{"formula": "Pm-3m ScPt3(110)/Pm-3m FeCo(110) junction", "xc": "r²SCAN+rVV10", "work of separation W_sep [J m-2]": 4.76, "shortest nearest-neighbor distance across the interface [Å]": 2.49, "contact potential across the interface [eV]": -0.20}
{"formula": "P42/mnm IrO2(100) on Fm-3m Cu(110)", "xc": "r²SCAN+rVV10", "work of separation W_sep [J m-2]": 2.41, "shortest nearest-neighbor distance across the interface [Å]": 1.92, "contact potential across the interface [eV]": 1.56}
{"formula": "Fm-3m PbS(111)/R-3c Ga2O3(0001) junction", "xc": "r²SCAN+rVV10", "work of separation W_sep [J m-2]": 1.02, "shortest nearest-neighbor distance across the interface [Å]": 2.30, "interface dipole [eV]": -1.11}
{"formula": "Cu(001) on KCl(110)", "xc": "r²SCAN+rVV10", "remark": "this method failed a lab check: a work of adhesion's change between two substrates", "work of separation W_sep [J m-2]": 0.50, "min(W_sep, 2γ_metal) [J m-2]": 0.50, "Young's contact angle [°]": 139}
{"formula": "I4/mmm ZrH2(112)/P4_2/n Nb3Si(100) junction", "xc": "r²SCAN+rVV10", "work of separation W_sep [J m-2]": 3.08, "shortest nearest-neighbor distance across the interface [Å]": 2.00, "contact potential across the interface [eV]": -0.36}
{"formula": "P6_3/mmc V2AlC(0001)/Pm-3m PdCu3(111) junction", "xc": "r²SCAN+rVV10", "work of separation W_sep [J m-2]": 4.19, "shortest nearest-neighbor distance across the interface [Å]": 2.42, "contact potential across the interface [eV]": -0.14}
{"formula": "Pmn2_1 Cu3PSe4(010)/Cmce FeSi2(110) junction", "xc": "r²SCAN+rVV10", "work of separation W_sep [J m-2]": 1.37, "shortest nearest-neighbor distance across the interface [Å]": 2.34, "interface dipole [eV]": -0.28}
{"formula": "P4_2/mnm TaO2(100)/Pm-3m Pd3Sn(111) junction", "xc": "r²SCAN+rVV10", "work of separation W_sep [J m-2]": 1.37, "shortest nearest-neighbor distance across the interface [Å]": 2.39, "contact potential across the interface [eV]": -0.33}